Computed values

## Co₄NiZr₅ (C2/m, no. 12)
r2SCAN meta-GGA results
shear modulus of elasticity: 38 GPa
Young's modulus: 103 GPa

## LaRhAs (I41md)
r2SCAN meta-GGA results
magnetization M: 0.00 μ_B/atom

## BNiRh₂Y(110) surface (P4/mmm, no. 123), without spin polarization
r2SCAN meta-GGA results
E_surf: 2.26 J m⁻²

## HfSe₄Ta (C2/m, no. 12)
rev-vdW-DF2 results
computed E_gap: 0.00 eV

## cation-ordered wurtzite N₄WZn₃
the study of doping limits (r2SCAN+rVV10, against HSE06's band edges) results
n-type doping limit below the CBM: 0.46 eV
p-type doping limit above the VBM: 0.86 eV
larger of the n-type and p-type doping limits: 0.86 eV

## Lu₂O₄ (C2/m, no. 12), phosphorus interstitial
r2SCAN, against HSE06's band edges results
position of the defect's donor level below E_CBM: 3.74 eV
acceptor level position above E_v: 2.18 eV
deepest defect level measured from the nearest band edge: 2.64 eV

## Be₈Cd₃₁NbTe₄₀ (P1, no. 1)
HSE06 hybrid DFT results
computed E_gap: 0.87 eV

## Bi₂O₄Sr (C2/m, no. 12), tin substituting for bismuth
the study of a defect (r2SCAN+rVV10, along one configuration coordinate) results
defect luminescence FWHM at room temperature: 0.55 eV
Huang-Rhys factor of the defect: 19.6